DFT results

We ran revPBE on rhombohedral Ti$_2$NbTa$_2$C$_5$ (space group R3m, no. 160) (+0.5% (10$\bar{1}$0) biaxial strain) and found that its density of electronic states g(E) within roughly 0.2 eV on either side of the Fermi level is 0.309 states/eV per atom.
We ran rSCAN on hexagonal W$_2$CGe (space group P6$_3$/mmc, no. 194) and found that its density of electronic states g(E) within roughly 0.2 eV on either side of the Fermi level is 0.453 states/eV per atom.
When trigonal VWC (space group P3m1, no. 156) is calculated with DFT-PBEsol, the density of electronic states g(E) within roughly 0.2 eV on either side of the Fermi level is 0.471 states/eV per atom and the Fermi velocity averaged over the Fermi surface is 4.893 10⁵ m/s.
When Zr4Mo2BN (space group P-3m1) is calculated with DFT-PBEsol, the density of electronic states g(E) within roughly 0.2 eV on either side of the Fermi level is 0.866 states/eV per atom.